Calculated properties

Crystal & Symmetry & System & Theory & Remark & Work function [eV] \\
\hline
TiNiGe2 & Pmn2_1 & (100) surface, thickness t = 7.7 Å & DFT-r2SCAN & - & 4.42 \\
C40 TaGe2 & - & (0001) surface, thickness t = 11.2 Å & MS2 & - & 4.38 \\
Cu2Sb & P4/nmm & (100) surface, thickness t = 10.1 Å & DFT-PBE & - & 4.54 \\
FeCoTe2 & P-4m2 & sheet, 2 layers & rev-vdW-DF2 & doubtful & 4.18 \\